According to r2SCAN+rVV10, the Ta₃S₂ (010) (Aem2)/Cu (100) (Fm3̄m) interface, coincidence cell 4 has a work per unit area to separate the interface into two free surfaces of 1.08 J/m², a shortest film–substrate distance of 2.24 Å and a contact potential difference Φ(Ta₃S₂) − Φ(Cu) of 0.372 eV.
According to r2SCAN+rVV10, the KNO₃ (112̄0) (R3m)/MoS₂ (0001) (P6₃/mmc) interface has a work per unit area to separate the interface into two free surfaces of 0.222 J/m², a shortest film–substrate distance of 3.06 Å and a dipole-induced potential shift at the interface of -0.0376 eV.
At the r2SCAN+rVV10 level, P-3m1 ZrTe2(0001) on I41/amd Sn(101) shows a work per unit area to separate the interface into two free surfaces of 0.528 J/m², a shortest film–substrate distance of 3.17 Å and a contact potential difference Φ(ZrTe₂) − Φ(Sn) of 0.836 eV.
At the r2SCAN+rVV10 level, the CuAlO₂ (101̄0) (P6₃/mmc)/Ge (100) (Fd3̄m) interface shows a work per unit area to separate the interface into two free surfaces of 0.684 J/m², a shortest film–substrate distance of 2.02 Å and a dipole-induced potential shift at the interface of -0.306 eV.
At the r2SCAN+rVV10 level, the MoS₂ (0001) (P6₃/mmc)/LiI (100) (Fm3̄m) interface, coincidence cell 2 shows a work per unit area to separate the interface into two free surfaces of 0.231 J/m², a shortest film–substrate distance of 3.63 Å and a dipole-induced potential shift at the interface of 0.193 eV.
According to r2SCAN+rVV10, the IrO₂ (110) (P4₂/mnm)/CdZnTe₂ (001) (P4̄m2) [zincblende (100)] interface (remark: this method failed a lab check: work of separation) has a work per unit area to separate the interface into two free surfaces of 0.970 J/m².
At the r2SCAN+rVV10 level, the Al (110) (Fm3̄m)/NiS (112̄0) (R3m) interface shows a work per unit area to separate the interface into two free surfaces of 2.24 J/m², a shortest film–substrate distance of 2.22 Å and a contact potential difference Φ(Al) − Φ(NiS) of -1.40 eV.
At the r2SCAN+rVV10 level, the NaMgF₃ (010) (Pnma)/HfO₂ (011) (Pbca) interface, coincidence cell 2 shows a work per unit area to separate the interface into two free surfaces of 1.48 J/m², a shortest film–substrate distance of 1.98 Å and a dipole-induced potential shift at the interface of -0.662 eV.
At the r2SCAN+rVV10 level, the In (101) (I4/mmm)/FeCo (110) (Pm3̄m) interface shows a work per unit area to separate the interface into two free surfaces of 2.49 J/m², a shortest film–substrate distance of 2.55 Å and a contact potential difference Φ(In) − Φ(FeCo) of -0.986 eV.
According to r2SCAN+rVV10, the KBiS₂ (101̄4) (R3̄m)/SiC (110) (F4̄3m) interface has a work per unit area to separate the interface into two free surfaces of 1.41 J/m², a shortest film–substrate distance of 2.18 Å and a dipole-induced potential shift at the interface of -2.42 eV.
According to r2SCAN+rVV10, Pmc21 AlInN2(010) [wurtzite (10-10)] on Fm-3m RbBr(100) has a work per unit area to separate the interface into two free surfaces of 0.389 J/m², a shortest film–substrate distance of 2.92 Å and a dipole-induced potential shift at the interface of 1.21 eV.
According to r2SCAN+rVV10, the Al (110) (Fm3̄m)/Ag₄SiO₄ (110) (P4₂/n) interface, coincidence cell 3 (remark: this method failed a lab check: work of separation) has a work per unit area to separate the interface into two free surfaces of 2.58 J/m².
At the r2SCAN+rVV10 level, Fm-3m Pd(110) on I4/mmm La2O2Te(103), fit 2 (remark: this method failed a lab check: work of separation) shows a work per unit area to separate the interface into two free surfaces of 1.86 J/m².
At the r2SCAN+rVV10 level, the Sn (101) (I4₁/amd)/Ti₂Se (100) (Pnnm) interface shows a work per unit area to separate the interface into two free surfaces of 2.24 J/m², a shortest film–substrate distance of 2.79 Å and a contact potential difference Φ(Sn) − Φ(Ti₂Se) of 0.291 eV.
According to r2SCAN+rVV10, Ccce AuSn4(110) on R-3m NaN3(01-12) (remark: this method failed a lab check: work of separation) has a work per unit area to separate the interface into two free surfaces of 0.236 J/m².
At the r2SCAN+rVV10 level, the GaS (0001) (P6₃/mmc)/Si (110) (Fd3̄m) interface, coincidence cell 2 shows a work per unit area to separate the interface into two free surfaces of 0.199 J/m², a shortest film–substrate distance of 3.41 Å and a dipole-induced potential shift at the interface of -0.183 eV.
According to r2SCAN+rVV10, the SrH₂ (001) (Pnma)/ZrSiO₄ (100) (I4₁/amd) interface has a work per unit area to separate the interface into two free surfaces of 1.37 J/m², a shortest film–substrate distance of 1.96 Å and a dipole-induced potential shift at the interface of -1.26 eV.
At the r2SCAN+rVV10 level, the NbN (101̄0) (P6̄m2)/MgB₇ (010) (Imma) interface (remark: this method failed a lab check: work of separation) shows a work per unit area to separate the interface into two free surfaces of 1.58 J/m².
At the r2SCAN+rVV10 level, the WP₂ (021) (Cmc2₁)/MgH₂ (110) (P4₂/mnm) interface, coincidence cell 3 (remark: this method failed a lab check: work of separation) shows a work per unit area to separate the interface into two free surfaces of 0.905 J/m².
At the r2SCAN+rVV10 level, the BaB₂Se₆ (001) (Cmce)/CaIn₂P₂ (101̄0) (P6₃/mmc) interface shows a work per unit area to separate the interface into two free surfaces of 0.326 J/m², a shortest film–substrate distance of 2.61 Å and a dipole-induced potential shift at the interface of 1.45 eV.
According to r2SCAN+rVV10, Fm-3m NbN(100) on F-43m ScPdSb(100) (remark: this method failed a lab check: work of separation) has a work per unit area to separate the interface into two free surfaces of 1.50 J/m².
At the r2SCAN+rVV10 level, the Pt₂Si (100) (I4/mmm)/NbO (100) (Pm3̄m) interface shows a work per unit area to separate the interface into two free surfaces of 3.72 J/m², a shortest film–substrate distance of 2.63 Å and a contact potential difference Φ(Pt₂Si) − Φ(NbO) of 1.87 eV.
According to r2SCAN+rVV10, P4/nmm ThOSe(001) on P63/mmc WSe2(0001), fit 2 has a work per unit area to separate the interface into two free surfaces of 0.298 J/m², a shortest film–substrate distance of 3.67 Å and a dipole-induced potential shift at the interface of 0.0501 eV.
At the r2SCAN+rVV10 level, Fm-3m Pb(100) on Pm-3m SrTiO3(100) (remark: this method failed a lab check: work of separation) shows a work per unit area to separate the interface into two free surfaces of 0.551 J/m².
At the r2SCAN+rVV10 level, the InGaP₂ (001) (P4̄m2) [zincblende (100)]/Pb₂ZrTiO₆ (110) (I4mm) [perovskite (100)] interface shows a work per unit area to separate the interface into two free surfaces of 1.28 J/m², a shortest film–substrate distance of 1.88 Å and a dipole-induced potential shift at the interface of 0.958 eV.
At the r2SCAN+rVV10 level, the Fe (110) (Im3̄m)/GeTe (112̄0) (R3m) interface (remark: this method failed a lab check: work of separation) shows a work per unit area to separate the interface into two free surfaces of 2.27 J/m².
According to r2SCAN+rVV10, the NdB₃O₆ (101̄) (C2/c)/Ge (100) (Fd3̄m) interface has a work per unit area to separate the interface into two free surfaces of 0.559 J/m², a shortest film–substrate distance of 2.07 Å and a dipole-induced potential shift at the interface of -0.466 eV.
At the r2SCAN+rVV10 level, the Tm (101̄1) (P6₃/mmc)/LaCu₂ (101̄1) (P6/mmm) interface shows a work per unit area to separate the interface into two free surfaces of 2.26 J/m², a shortest film–substrate distance of 2.62 Å and a contact potential difference Φ(Tm) − Φ(LaCu₂) of 0.185 eV.
At the r2SCAN+rVV10 level, the TaTe₄ (100) (P4/mcc)/Ru (0001) (P6₃/mmc) interface shows a work per unit area to separate the interface into two free surfaces of 1.72 J/m², a shortest film–substrate distance of 2.53 Å and a contact potential difference Φ(TaTe₄) − Φ(Ru) of -0.532 eV.
According to r2SCAN+rVV10, the BeSe (100) (F4̄3m)/BaTiF₆ (101̄0) (R3̄m) interface has a work per unit area to separate the interface into two free surfaces of 0.592 J/m², a shortest film–substrate distance of 1.57 Å and a dipole-induced potential shift at the interface of 1.31 eV.
At the r2SCAN+rVV10 level, the SrTiO₃ (110) (Pm3̄m)/AgCoO₂ (101̄0) (P6₃/mmc) interface shows a work per unit area to separate the interface into two free surfaces of 0.927 J/m², a shortest film–substrate distance of 1.99 Å and a dipole-induced potential shift at the interface of -1.08 eV.
At the r2SCAN+rVV10 level, P42/mnm FeF2(110) on I4/mmm Na2HgO2(001) shows a work per unit area to separate the interface into two free surfaces of 0.810 J/m², a shortest film–substrate distance of 2.00 Å and a dipole-induced potential shift at the interface of 2.89 eV.